First-principles data

According to r2SCAN+rVV10, HfGeTe (P4/nmm) has an exfoliation energy of 27.2 meV/Å^2, an E_exf per atom of 63 meV atom⁻¹, a single-layer electronic density of states at the Fermi energy of 0.22 per eV per atom, a monolayer work function of 4.72 eV and a monolayer thickness between outermost atomic centers of 6.95 Å.
According to r2SCAN+rVV10, InSb2Se (C2/m) has an exfoliation energy of 19.2 meV/Å^2, an E_exf per atom of 86 meV atom⁻¹ and an IE (monolayer) of 4.67 eV.
According to r2SCAN+rVV10, MgAs2Se4 (R-3m) has an exfoliation energy of 19.5 meV/Å^2, an E_exf per atom of 35 meV atom⁻¹, an IE (monolayer) of 5.54 eV and a 1L electron affinity of 4.45 eV.
At the r2SCAN+rVV10 level, In2Zn3Cl8 (C2/m) shows an exfoliation energy of 14.2 meV/Å^2, an E_exf per atom of 57 meV atom⁻¹, an interlayer binding energy without relaxation of the isolated layer of 19.5 meV/Å^2 and an IE (monolayer) of 6.27 eV.